Computed values

Sn₄Mn₃PdY₂ (P4̄m2) | PBEsol | transverse speed of sound in a polycrystal: 1.514 km/s | elastic Debye temperature: 185.1 K
Sn₂Si₄C₅Ge (Pmm2) | PBEsol | transverse speed of sound in a polycrystal: 4.236 km/s | elastic Debye temperature: 589.5 K
Ru4Co5 (I4/mmm) | r2SCAN | transverse speed of sound in a polycrystal: 3.305 km/s | elastic Debye temperature: 474.5 K
Y3PS2 (C2/m), C2/m order | MACE-MPA-0 (machine-learned potential) | transverse speed of sound in a polycrystal: 3.393 km/s | elastic Debye temperature: 400.9 K
Cd₄SSe₃ (Pmm2) | r2SCAN | transverse speed of sound in a polycrystal: 1.714 km/s | elastic Debye temperature: 189.5 K
AlNi₃U₂ (P6₃/mmc) | PBEsol | transverse speed of sound in a polycrystal: 2.095 km/s | elastic Debye temperature: 286.7 K
MnCsFrF₅ (Pmmm) | HSE06 | transverse speed of sound in a polycrystal: 1.554 km/s | elastic Debye temperature: 181.1 K
GaAlAu₂SSe₃ (P1) | PBEsol | transverse speed of sound in a polycrystal: 1.500 km/s | elastic Debye temperature: 175.7 K